GGA-PBEsol run on MnP-type NiSi(001) slab in Pnma, 11.0 Å slab finished: work function = 4.47 eV [expt.: NiSi (Pnma): work function 4.82 eV]